| formula | symmetry | case | method | result |
|---|---|---|---|---|
| Na3LiS4 | P-6m2 | (11-20) surface, 6.5 Å film | vdW-DF | valence band maximum below the vacuum level 4.07 eV |
| Zr3TaC4 | Pm-3m | - | PET-OMAD-S (machine-learned potential) | G_VRH 159.4 GPa; Hill-averaged Young's modulus 390.2 GPa; enthalpy of mixing ΔH_mix from the Fm-3m end members TaC and ZrC -37.04 meV atom⁻¹; Hill-averaged Poisson ratio 0.224; polycrystalline longitudinal sound velocity 7.230 km/s; isotropic aggregate VS 4.312 km/s |